GGA-PBEsol predicts that Mg4LaZn3 (P4/mmm) has a lowest optical phonon at the zone centre (negative if imaginary) of 70.21 cm⁻¹.